According to one-shot HSE06 on r²SCAN+rVV10 orbitals and geometries, a freestanding (001)-oriented brookite (Pbca) TiO2 film 6 cation layers thick (hkl in the 9.2 × 5.4 × 5.1 Å cell setting, 3 H2O/50 Å² adsorbed on each face) (remark: not checked against measurements; these methods wrongly put other TiO2 phases below rutile) has a total energy minus the energies of bulk rutile (P42/mnm) and isolated H2O at 0 K of -20.3 meV per cation and a parent-crystal energy referenced to the bulk P42/mnm rutile phase of -42.7 meV per cation.